Computed values

We ran r2SCAN on Ta2NbRe(110) surface [Fm-3m] and found that its work function Φ is 4.6 eV.

When L12 Pt3In(110) surface [Pm-3m] is calculated with r2SCAN, the work function Φ is 4.7 eV.

When Mg2CdSe3 [Cc] is calculated with G0W0 from r2SCAN, the calculated minimum direct gap minus fundamental gap from G0W0, excluding exciton binding is 0.00 eV.

When ZrFe4Si2 [Pnnm] is calculated with r2SCAN, the shear modulus G is 76 GPa and the elastic modulus is 194 GPa.